Compound  System  Functional  Remark  Shortest adsorbate-surface C(ads)···Ga(surf) contact (non-bonded) [Å]  Largest change in C-H bond length on adsorption [Å]
CH4 adsorbed on GaN(0001), with H on three in four of the top Ga atoms  coverage 0.95 per nm², intact  r2SCAN+rVV10  the slab has an unscreened polarization field  2.68  0.005